First-principles data

formula; symmetry; system; method; remark; result
amorphous silicon nitride with excess silicon and 13 at.% incorporated H (SiN:H, simulated as Si52N56H16); -; one He atom, at one cell's lowest site, centred 2.74 Å from the nearest atom of the undisturbed glass, closest contact He to H 2.75 Å; r²SCAN on r²SCAN+rVV10 geometries; "not checked against measurements; the glass is a bond-switching model"; solution energy (from the free gas, negative if bound) 0.01 eV
amorphous WO3 with one added Ir atom; -; charge +2, Fermi level at mid-gap, mean over cells' lowest sites; DD-PBE0 on r²SCAN geometries; "not checked against measurements; a learned potential made the glass; the glass settled further in some cells; charge or spin leaves the guest in some cells"; solution energy (against a free Ir atom) -7.54 eV
Ni2Si; Pnma; Nb on Si's site, rich limits set by the pure elements or spontaneous vacancies, ignoring other compounds; RPBE on r²SCAN geometries; not checked against measurements; "solution energy (Ni-rich, Nb from bulk Nb) 0.18 eV; solution energy (Si-rich, Nb from bulk Nb) 1.73 eV"
titanium tantalum nitride (TiTaN2); I41/amd, tetragonal; point defect Fe_N, an ordered alloy; PBEsol on r²SCAN geometries; not checked against measurements; solution energy (against bulk Fe and N2) 5.46 eV
W; Pm-3n, cubic; point defect B_i, most stable site, B next to 7 W, B taken from α-rhombohedral B; PBEsol on rescaled r²SCAN geometries; the same calculation in r2SCAN missed its lab check on heats of solution; solution energy (without zero-point energy) 1.81 eV
an extra W atom in porous organosilicate glass (SiCOH) with two methyl groups to three Si; -; charge +2, Fermi level at mid-gap, mean over cells' lowest sites; DD-PBE0 on r²SCAN geometries; "not checked against measurements; the glass is a bond-switching model; this method may prefer other sites"; solution energy (against a free W atom) -1.00 eV
molybdenum silicide (Mo3Si); Pm-3n, cubic; point defect Ca_Mo, rich limits set by the pure elements or spontaneous vacancies, ignoring other compounds; optB86b-vdW on r²SCAN geometries; not checked against measurements; "solution energy (Mo-rich, Ca from bulk Ca) 2.51 eV; solution energy (Si-rich, Ca from bulk Ca) 2.10 eV"
MoP; P-6m2; Ag on Mo's site, rich limits set by the pure elements or spontaneous vacancies, ignoring other compounds; DFT-r2SCAN; not checked against measurements; "solution energy (Mo-rich, Ag from bulk Ag) 3.33 eV; solution energy (P-rich, Ag from bulk Ag) 1.92 eV"